NbPtSn intermetallic (P6$_{3}$mc) by DFT (r2SCAN) -> net spin moment 0.00 μ_B/atom
GaAl2Se3Br2 (P-3m1) by r2SCAN+D4 -> mean atomic volume 27.0 A^3/atom
ordered SiI$_{0.5}$Br$_{0.5}$ (P3m1) by r2SCAN+D4 -> mean atomic volume 29.2 A^3/atom
Hg$_{2}$Sb$_{4}$O$_{5}$Br$_{4}$ (P2$_{1}$/c) by r2SCAN with independent particles and HSE06's gap -> ε$_{∞}$ (IPA) 4.63, Abbe value 12.4, polarization anisotropy of the absorption onset 0.15 eV, maximum theoretical power conversion efficiency (PCE) of a solar absorber layer 500 nm thick 1.6 %
Ag$_{2}$CdGeSe$_{4}$ (I-4) by r2SCAN+rVV10 -> formation energy per atom -0.35 eV per atom
LuYPtAg intermetallic (F-43m) by DFT (r2SCAN) -> net spin moment 0.00 μ_B/atom
CrP$_{4}$ (chromium tetraphosphide) (C2/c) by DFT (PBEsol) -> mean atomic volume 14.5 A^3/atom
Zr3Tc2OsSn3 (P-62m) by DFT (r2SCAN) -> mean atomic volume 19.2 A^3/atom